{"formula": "ordered Mg₀.₂Cd₀.₈S₀.₄Se₀.₆", "sg": "Imm2", "xc": "PET-OMat-S (machine-learned potential)", "formation enthalpy [eV per atom]": -0.8}
{"formula": "ordered PrAgZn₀.₅Hg₀.₅Ga₂", "sg": "C222", "xc": "PBEsol+SOC", "mean density of states in a window of roughly ±0.2 eV centred on E_F [states/eV per atom]": 1.797, "largest local magnetic moment (spin contribution) [μB]": 1.964, "maximum on-site orbital magnetic moment (absolute value) [μB]": 1.587}
{"formula": "Mn₃CoSn₈", "sg": "P422", "xc": "r2SCAN meta-GGA", "volume per atom [Å3/atom]": 21}
{"formula": "Pd₃RuSi₈", "sg": "Pm3̄m", "xc": "r2SCAN meta-GGA", "remark": "without LO-TO splitting", "highest Γ-point phonon frequency [1/cm]": 384}
{"formula": "NaBiSe2", "sg": "R-3m", "xc": "r2SCAN meta-GGA", "volume per atom [Å3/atom]": 27}
{"formula": "Cs₃KRb₂Au₃Br₃", "sg": "Cm", "case": "in the unit cell of Cs₃KRb₂Au₃Cl₃", "xc": "HSE06 hybrid DFT", "calculated VBM–CBM gap [eV]": 3.4}
{"formula": "ordered Ta₀.₅Nb₀.₅W₀.₅Mo₀.₅", "sg": "F4̄3m", "xc": "PET-OMAD-S (machine-learned potential)", "polycrystalline P-wave velocity [km s⁻¹]": 4.578, "shear sound speed (polycrystalline) [km s⁻¹]": 2.025, "Debye temperature from elastic constants [K]": 267.6}
{"formula": "Ta₄C₃O", "sg": "Pm3̄m", "xc": "HSE06 hybrid DFT", "mean density of states in a window of roughly ±0.4 eV centred on E_F [states/eV per atom]": 0.307}
{"formula": "ordered Mg₀.₅Zn₀.₅Se₀.₅S₀.₅", "sg": "Cc", "xc": "DFT (PBEsol)", "static k value": 8}
{"formula": "SnSi₄Ge₂C", "sg": "Cm", "case": "-1.5% (001) biaxial strain", "xc": "HISS", "calculated VBM–CBM gap [eV]": 0.0}
{"formula": "potassium lanthanum sulfide (KLaS₂)", "sg": "R3̄m", "case": "+1.5% [11̄00] uniaxial strain", "xc": "HSE06 hybrid DFT", "remark": "without LO-TO splitting", "highest Γ-point phonon frequency [1/cm]": 242}
{"formula": "Sc₂HfAg", "sg": "P4/mmm", "xc": "DFT (PBEsol)", "min. optical phonon freq. at Γ (imag. as negative) [1/cm]": 89.58}